Computed values

* Ag2CuAl (Cm): PET-OMat-S (machine-learned potential) lowest optical phonon at the zone centre (negative if imaginary) 65.56 cm⁻¹
* YSc2N3 (P-3m1): PET-MAD-S 1.6 (machine-learned potential) lowest optical phonon at the zone centre (negative if imaginary) 148.3 cm⁻¹